Calculated properties

## hydroxylated α-cristobalite SiO$_2$(101) (single silanols, 4.9 OH/nm²), band of the antisymmetric C-H stretch of CH3 bonded to N (the higher in wavenumber of 2 such; 6 modes per cell) at the reacting site after the step B-O-H* + Hf(NMe2)4 → B-O-Hf(NMe2)3* + HNMe2 (earlier: BCl3 binds at O-H and loses Cl as HCl, then H2O replaces the grafted group's Cl with OH, releasing HCl (twice)), 1.6 nm² cell
r2SCAN+rVV10 results
remark: such values missed their lab check in r2SCAN+rVV10; the product may have lower forms
ω$_{harm}$ (lowest mode of the band): 3047 1/cm
harmonic frequency ω of the band's highest-frequency mode: 3097 1/cm

## Si(100)-(2×1) with the dangling bond of each dimer atom saturated by H, band of the C-O stretch of O bonded to C and Ir (mixed with the C-C stretch of CH bonded to two C; the higher in wavenumber of 2 such; 2 modes per cell) at the reacting site after the step Si-H* + Ir(acac)3 → Si-Ir(acac)2* + Hacac, 1.2 nm² cell
r2SCAN+rVV10 results
remark: the product may have lower forms
ω$_{harm}$ (lowest mode of the band): 1551 1/cm
harmonic frequency ω of the band's highest-frequency mode: 1568 1/cm